Simulation summary

compound	space group	case	method	remark	result
Hf4TiN5	I4/mmm	neutral O interstitial, 50-atom cell	LDA	-	density of states within about 0.4 eV of the Fermi level 0.300 states/eV per atom
ZnMgSr4B4O12	C2/m	-	PBE	-	volume 11.8 Å³/atom
delafossite copper indium oxide	R-3m	(10-10) slab, 3.8 Å thick film	PBE+D3	-	surface energy 1.50 J/m2
TiZrN2	R-3m	lead on the zirconium site (Pb_{Zr}), 14.3% Pb-doped	LDA	-	lattice constant a 3.110 Å; lattice constant c 15.27 Å; mean distance from the doped site to its 6 nearest neighbours 2.410 Å; change in volume per atom 3.108 %
Sc2Ge2S5	P-3m1	-	rev-vdW-DF2	-	volume 20.6 Å³/atom
MgCd3O4	Pm	-	PBEsol	doubtful: the gap is so narrow that the bands may be inverted	electron effective mass 0.09 m_e
ZnB2CSi	Pmn21	-	PET-MAD-S 1.6 (machine-learned potential)	doubtful: it relaxed to a cell whose proportions differ from the given one's by over 8%	volume 12.5 Å³/atom
cobalt diphosphide	P2_1/c	-	PET-OMat-S (machine-learned potential)	-	formation energy -0.55 eV/atom
CoTa2	I4/mcm	-	revPBE	doubtful: it includes the strain energy of another functional's geometry	formation energy -0.23 eV/atom
TiHfN2	P4/mmm	-	PBEsol	-	lattice constant a 3.096 Å; lattice constant c 4.361 Å; density 10.11 g/cm³; mean distance to the nearest neighbour 2.181 Å; shortest distance between two atoms 2.181 Å
Lu2Pt2BiSb	R3m	(11-20) surface, 4.6 Å film	PBE	doubtful	density of states within about 0.2 eV of the Fermi level 0.099 states/eV per atom
WHf	Cmmm	-	MACE-MPA-0 (machine-learned potential)	-	volume 18.5 Å³/atom
Pt4ZrHf3Ge4	P-43m	-	PBEsol	-	density 12.33 g/cm³; mean distance to the nearest neighbour 2.645 Å; lattice constant a 6.115 Å; mean distance from Zr to its 4 nearest neighbours 2.656 Å; mean distance from Hf to its 4 nearest neighbours 2.645 Å
AgAuIn2O4	P-6m2	(11-20) surface, 4.9 Å film	PBEsol	doubtful: the gap is so narrow that the bands may be crossed or inverted	theoretical band gap 0.07 eV
Nb3CN2	P-6m2	neutral N vacancy, 24-atom cell	r2SCAN	-	mean outward shift of the defect site's first shell of neighbours 0.027 Å; largest shift of a host atom 0.027 Å
chalcopyrite-type zinc germanium diphosphide	-	(1 1 0) slab, 5.8 Å thick film	LDA	doubtful: it includes the strain energy of another functional's geometry	surface energy 1.06 J/m2
PtZrSi	Pnma	(0 1 0) slab, 3.9 Å thick film	PBEsol	doubtful: it includes the strain energy of another functional's geometry	surface energy 2.37 J/m2
Al7AsSb6	R3m	-	LDA	-	formation energy -0.22 eV/atom
zinc zirconate	R3c	-	SevenNet-l3i5+D3(BJ) (machine-learned potential)	-	shear modulus (Hill average) 59.52 GPa; Young's modulus (Hill average) 158.7 GPa; elastic constant C11 261.4 GPa; elastic constant C12 136.6 GPa; elastic constant C13 112.2 GPa; elastic constant C33 200.6 GPa
AlGaNP	P3m1	(11-20) slab, 3.5 Å thick film	LAK	-	theoretical smallest direct gap 3.002 eV
VCr2Te4	C2/m	(0 0 1) slab, 6.1 Å thick film	PET-OMat-S (machine-learned potential)	-	surface energy 0.56 J/m2
InGaAl2N4	Pm	-	PBE	-	theoretical band gap 1.58 eV
WMoHf2O10	Cm	-	LAK	doubtful: it includes the strain energy of another functional's geometry	formation energy -2.87 eV/atom
Ti2Cl3Br3	-	nanosheet	r²SCAN+rVV10	-	largest spin moment on one atom 0.823 μB
K2O6BrCl	R3m	-	HSEsol	-	theoretical widest gap near the Fermi level 5.931 eV; theoretical gap between filled and empty levels 5.931 eV
SnGe15	Cm	phosphorus on the germanium site (P_{Ge}) (site 9 of 15), sublattice concentration 1/30	PBE	-	lattice constant a 15.21 Å; lattice constant b 4.120 Å; lattice constant c 14.13 Å; mean distance from the doped site to its 4 nearest neighbours 2.457 Å; change in volume per atom -0.357 %
ilmenite-type ZnGeO3	R-3	-	PBE+D3	doubtful: it includes the strain energy of another functional's geometry	formation energy -1.65 eV/atom
WNbSe4	P-6m2	neutral hydrogen interstitial defect (H_{i}), 24 atoms/cell	LDA	-	density of states within about 0.4 eV of the Fermi level 0.307 states/eV per atom
Pb5S4Se	C2/m	(0 1 0) slab, 6.4 Å thick film	PBE	-	mean distance to the nearest neighbour 2.746 Å; distance between the film's outermost nuclei 4.436 Å; shortest distance between two atoms 2.546 Å
CdNiSb4	P2_1/c	(0 0 1) slab, 13.3 Å thick film	PBE	-	work function 4.12 eV
titanium(IV) oxide	Pnma	(0 1 0) slab, 5.7 Å thick film	PBE	-	mean distance to the nearest neighbour 1.819 Å; distance between the film's outermost nuclei 5.016 Å; shortest distance between two atoms 1.813 Å
Sc3InN4	P4/mmm	(110) surface, 6.8 Å film	r²SCAN+D3(BJ)-ATM	-	theoretical band gap 1.60 eV